{"formula": "tetragonal MgCu₂SiTe₄", "sg": "I-4", "xc": "HSEsol", "E_form [eV atom⁻¹]": -0.38}
{"formula": "monoclinic Au₅Cs₃Te₄", "sg": "C2/m", "xc": "r2SCAN+rVV10", "E_form [eV atom⁻¹]": -0.56}
{"formula": "hexagonal Cu₆LaSr₂", "sg": "P6/mmm", "xc": "r²SCAN", "E_form [eV atom⁻¹]": -0.07}
{"formula": "tetragonal TcVI₆", "sg": "P4₂/m", "xc": "r2SCAN+rVV10", "E_form [eV atom⁻¹]": -0.47}
{"formula": "Y2ScIn3", "sg": "P-3m1", "xc": "PBE", "E_form [eV atom⁻¹]": -0.47}
{"formula": "orthorhombic Co₂N (dicobalt nitride)", "sg": "Pnnm", "xc": "PBEsol", "E_form [eV atom⁻¹]": -0.06}
{"formula": "orthorhombic Ga₈Ir₃Lu₃", "sg": "Immm", "xc": "r²SCAN", "E_form [eV atom⁻¹]": -0.69}
{"formula": "monoclinic NbLaBa₂O₆", "sg": "C2/m", "xc": "r²SCAN", "E_form [eV atom⁻¹]": -3.30}